Q: What does DFT (PBEsol) give for Mn3FeZn12 (Im-3m)?
A: The V/N is 12.8 Å^3/atom.